compound & space group & theory & result \\
\hline
Ni$_2$Au$_2$Zn$_3$ & C2/m, no. 12 & r²SCAN & average Bader charge of Ni -0.03 e; average Bader charge of Au -0.64 e; average Bader charge of Zn 0.44 e \\
LiSr$_2$TcH$_6$ & P-3m1, no. 164 & HSE & calculated smallest direct band-gap energy E$_g$,dir 2.91 eV; calculated SOC-corrected band gap 2.74 eV \\
Au4Zn3 & Im-3m & r²SCAN & Au–Zn nearest-neighbor distance 2.68 Å \\
CuMnVO$_4$ & Cmcm, no. 63 & r2SCAN+U & first-order pressure coefficient of the electronic gap 5.2 meV/GPa; calculated change in band gap per unit volumetric strain -0.63 eV; calculated derivative of the smallest direct gap with respect to ln V -0.95 eV; volume scaling exponent of the magnetic moment 0.11; hydrostatic bulk modulus 120 GPa \\
Y3MgCuAu2In2 & Amm2 & r²SCAN & bare Drude plasma energy 3.73 eV; lowest principal unscreened plasma frequency 2.45 eV; energy of the lowest-lying plasmon 12.81 eV; plasmonic quality factor −ε$_1$/ε$_2$ at 633 nm 0.28; solar energy absorption of an opaque layer 40 %; luminous transmittance of a 10 nm thick film 28 % \\
BaZn$_2$AlSn & I4mm, no. 107 & r²SCAN & calculated VBM–CBM gap 0.00 eV \\
Sr$_2$P$_4$O$_{12}$·6H$_2$O & P-1, no. 2 & r²SCAN & average Bader charge of Sr 1.73 e; average Bader charge of H 0.62 e; average Bader charge of P 3.86 e; average Bader charge of O -1.47 e \\
SeF & P1 & r2SCAN+rVV10 & conduction-band density-of-states effective mass 1.4 mₑ; N$_C$ (300 K) 4.1e+19 cm^-3; splitting between the lowest and second-lowest conduction bands 1.09 eV; hole eff. mass 1.1 mₑ; valence-band density-of-states effective mass 2.9 mₑ; effective density of states in the valence band at room temperature 1.2e+20 cm^-3 \\
Cu2CdSiSe3S & Cm & r2SCAN shifted to the HSE06 gap & calculated absorption onset relative to the band gap 0.05 eV; direct absorption edge (α = 10 μm⁻¹) 2.89 eV; 589 nm absorption coefficient due to k-conserving transitions 3.6 per μm; theoretical maximum power conversion efficiency of a 0.5 μm thick solar cell from direct absorption 27.0 % \\
Ba2Mg7 & R-3m & r²SCAN & cell volume per atom 31.0 Å³ per atom \\
ScVSbO6 & C2/c & r2SCAN+U & elastic stiffness constant C$_{11}$ 341 GPa; elastic stiffness constant C$_{12}$ 158 GPa; elastic stiffness constant C$_{13}$ 117 GPa; elastic stiffness constant C$_{22}$ 315 GPa; elastic stiffness constant C$_{23}$ 113 GPa; elastic stiffness constant C$_{33}$ 217 GPa \\
Al(SO$_4$)(OH) & C2/c, no. 15 & r2SCAN shifted to the HSE06 gap & direct absorption edge (α = 1 μm⁻¹) 8.89 eV; calculated absorption onset relative to the band gap 0.78 eV; direct absorption edge (α = 10 μm⁻¹) 9.98 eV; 589 nm absorption coefficient due to k-conserving transitions 0.00 per μm; theoretical maximum power conversion efficiency of a 0.5 μm thick solar cell from direct absorption 0.0 % \\
CaAg$_4$Au & F-43m, no. 216 & r²SCAN & average Bader charge of Ca 1.44 e; average Bader charge of Ag -0.19 e; average Bader charge of Au -0.67 e \\
Sc$_2$Ti$_3$Ga$_4$ & P2$_1$/c, no. 14 & r²SCAN & cell volume per atom 17.9 Å³ per atom \\
Na$_2$Ca$_2$NpO$_6$ & C2/m, no. 12 & r2SCAN+U & Np 6d PDOS per atom integrated over occupied states 1.7; occupied Np 6d band centre relative to the VBM -2.83 eV; Np 5f PDOS per atom integrated over occupied states 3.6; occupied Np 5f band centre relative to the VBM -1.09 eV; O 2p PDOS per atom integrated over occupied states 4.9; occupied O 2p band centre relative to the VBM -1.64 eV \\
Cs$_2$AuTaS$_4$ & Fddd, no. 70 & r2SCAN+rVV10 & electron effective mass 1.40 mₑ \\
CuMg$_3$Cl$_8$ & C2/m, no. 12 & r2SCAN+rVV10 & total magnetic moment per atom 0.00 μ_B/atom \\
CaCu2GaSi & Imm2 & r²SCAN & zz component of the Ca electric-field-gradient tensor in its principal axis system 1.48 ×10²¹ V/m²; η$_Q$(Ca) 0.33; magnitude of the Ca quadrupole coupling constant 1.46 MHz; max. NQR freq. (Ca) 0.310 MHz; zz component of the Ga electric-field-gradient tensor in its principal axis system -2.31 ×10²¹ V/m²; η$_Q$(Ga) 0.32 \\
MgMnPtO$_6$ & P-31c, no. 163 & r²SCAN & average Bader charge of Mg 1.75 e; average Bader charge of Mn 2.04 e; average Bader charge of Pt 1.82 e; average Bader charge of O -0.94 e \\
MnGa$_5$ & I4/mcm, no. 140 & r2SCAN+SOC & magnetocrystalline anisotropy constant -0.081 MJ/m³; magnetocrystalline energy -0.051 meV per magnetic atom \\
La$_2$MgPt$_3$Si$_4$ & P-4m2, no. 115 & r²SCAN & real part ε$_1$ of the complex permittivity for 633 nm light 3.2; ε$_2$ at 633 nm 14 \\
AlSiS & R-3m, no. 166 & HSE & calculated smallest direct band-gap energy E$_g$,dir 2.16 eV; calculated SOC-corrected band gap 1.48 eV \\
Rb$_4$K$_2$SbAs & P-6m2, no. 187 & r2SCAN+rVV10 & average Bader volume of Rb 34.8 Å3; average Bader volume of K 27.8 Å3; average Bader volume of Sb 75.9 Å3; average Bader volume of As 67.7 Å3 \\
RhAuGe$_2$ & R-3m, no. 166 & r²SCAN & lightness (L*) 74; CIE a* 2; b* coordinate in CIELAB colour space -2; CIE 1976 a,b chroma 2 \\
SmOs$_2$B$_2$ & Fddd, no. 70 & r²SCAN & density of states at the Fermi energy including spin-orbit interaction 0.32 per eV per atom \\
CsCaInSe$_3$ & Cmcm, no. 63 & r2SCAN+rVV10 & E_above_hull 48 meV/atom; E$_{coh}$ per atom 3.79 eV atom⁻¹; theoretical density 4.47 g/cm3 \\
SrV$_2$O$_6$ & C2/c, no. 15 & HSE & calculated VBM–CBM gap 4.79 eV \\
BaAu4In4 & P42/nmc & r²SCAN & average Bader charge of Ba 1.40 e; average Bader charge of Au -0.91 e; average Bader charge of In 0.56 e \\
Y$_2$Pd$_3$CuAl$_4$ & P-4m2, no. 115 & r²SCAN & partial DOS of Y 4d states at E$_F$ per eV and Y atom 1.05; partial DOS of Pd 4d states at E$_F$ per eV and Pd atom 0.24; partial DOS of Cu 3d states at E$_F$ per eV and Cu atom 0.12; partial DOS of Al 3p states at E$_F$ per eV and Al atom 0.61 \\
Rh$_2$AuGa$_2$ & P4/mbm, no. 127 & r²SCAN & average Bader volume of Rh 16.4 Å3; average Bader volume of Au 18.9 Å3; average Bader volume of Ga 11.1 Å3 \\
α-PbO2-type MnF$_2$ & - & r2SCAN+U & conduction-band density-of-states effective mass 0.52 mₑ; N$_C$ (300 K) 9.4e+18 cm^-3; ΔE to next CB (same spin) 1.83 eV; hole eff. mass 9.7 mₑ; valence-band density-of-states effective mass 16 mₑ; effective density of states in the valence band at room temperature 1.6e+21 cm^-3 \\
TlPd2Se3 & P-3m1 & r²SCAN & m$_h$* (ab plane) 0.79 mₑ; c-axis hole effective mass 0.20 mₑ \\